Calculated properties

MgPd₆Ga₈ (space group No. 148); r2SCAN meta-GGA; bulk modulus 122 GPa
tricalcium dinitride (Ca₃N₂) (space group No. 62); r2SCAN meta-GGA; bulk modulus 73 GPa
ordered W₄.₇₅Mo₀.₂₅Si (space group No. 47); r2SCAN meta-GGA; bulk modulus 297 GPa
TiMnRuAl (space group No. 216); r²SCAN+rVV10; bulk modulus 153 GPa
Pr₅GdO₈ (space group No. 156); r2SCAN meta-GGA; bulk modulus 102 GPa
FeIn₂AlO₆ (space group No. 59); r²SCAN+U; bulk modulus 197 GPa
Ag₂CdSnTe₄ (space group No. 121); r²SCAN+rVV10; bulk modulus 44 GPa
Fe5Sn (space group P-3m1); r2SCAN meta-GGA; bulk modulus 148 GPa
Mn₁₁As₄Te₅ (space group No. 67); r²SCAN+rVV10; bulk modulus 33 GPa
YMnScGaO6 (space group P31m); r2SCAN meta-GGA; bulk modulus 183 GPa
ZrTi₃Mn₄Fe₄ (space group No. 115); r2SCAN meta-GGA; bulk modulus 121 GPa
CoVO3 (space group P-1); r²SCAN+U; bulk modulus 185 GPa